Simulation summary

[mBEEF] LaKGeS4 in P21, no. 4, neutral antisite Ge on the S sublattice (site 4 of 4), 28-atom supercell, referenced to the pure elements (remark: doubtful: it includes the strain energy of another functional's geometry): energy of formation = 4.16 eV
[r²SCAN] ZnCu8La3 in P3m1, no. 156, neutral La vacancy (next to 12 Cu and 4 La), 36-atom supercell, referenced to the pure elements: energy of formation = 0.55 eV
[PET-OMAD-S (machine-learned potential)] Pd4GeSe8 in I-4m2, no. 119, neutral antisite Ge on the Se sublattice (3-fold site), 26-atom supercell, referenced to the pure elements: energy of formation = -0.13 eV
[r²SCAN] Ga3Cu4PtY2 in P-4m2, no. 115, neutral antisite Pt on the Ga sublattice (5-fold site), 30-atom supercell, referenced to the pure elements: energy of formation = -0.20 eV